DFT results

Formula  Space group  System  Method  Remark  Result
rubidium cadmium chloride  Pnma  Cd-site Mn  HSE  -  (2+/+) double donor level above the valence band 0.06 eV; (2+/+) double donor level below the conduction band 5.06 eV; (+/0) donor level above the valence band 1.07 eV; (+/0) donor level below the conduction band 4.04 eV
alpha-alumina  -  pair made of Al-site C and O-site Cl  HSE  C_Al–Cl_O(-3) has rearranged away from the named sites; C_Al–Cl_O(-4) can rearrange into a lower defect; C_Al–Cl_O(-4) has rearranged away from the named sites; C_Al–Cl_O(-4) may not be converged; C_Al–Cl_O can rearrange into a lower defect  (3-/4-) transition level above the valence band 6.72 eV; (3-/4-) transition level below the conduction band 1.39 eV
monoclinic gallium oxide  -  pair made of O-site S and Ga-site Ti  HSE  -  (3+/+) transition level above the valence band 1.29 eV; (3+/+) transition level below the conduction band 2.90 eV; (+/0) donor level above the valence band 3.38 eV; (+/0) donor level below the conduction band 0.81 eV
cubic magnesium silicide  -  Si monovacancy  DD-RSH-CAM  further charges may be stable  (2+/+) double donor level above the valence band 0.50 eV; (2+/+) double donor level below the conduction band 0.04 eV; (+/0) donor level above the valence band 0.54 eV; (+/0) donor level below the conduction band 0.00 eV
weberite-type La$_{3}$TaO$_{7}$  -  La monovacancy, site 4a: 0 0 0  HSE  By its imaginary polar vibration the perfect crystal would distort at 0 K, and these numbers are for the undistorted form  (3+/2+) triple donor level above the valence band 0.67 eV; (3+/2+) triple donor level below the conduction band 4.33 eV
Ruddlesden-Popper Ba2SnO4  I4/mmm  Gd on Ba's site  HSE  4f levels left out  (+/-) transition level above the valence band 3.93 eV; (+/-) transition level below the conduction band 0.44 eV
yttrium scandate  Ibca  O monovacancy, 16f lattice site located at 0.12, 0.11, 0.16  r2SCAN with HSE06 band edges  further charges may be stable  (2+/+) double donor level above the valence band 3.24 eV; (2+/+) double donor level below the conduction band 2.38 eV; (+/0) donor level above the valence band 4.18 eV; (+/0) donor level below the conduction band 1.44 eV; (0/-) acceptor level above the valence band 5.08 eV; (0/-) acceptor level below the conduction band 0.54 eV
bismuth selenite  P2$_{1}$/c  O monovacancy, reduced coordinates (0.06, 0.05, 0.43), position 4e  HSE  further charges may be stable  (2+/+) double donor level above the valence band 1.35 eV; (2+/+) double donor level below the conduction band 3.43 eV; (+/0) donor level above the valence band 2.23 eV; (+/0) donor level below the conduction band 2.55 eV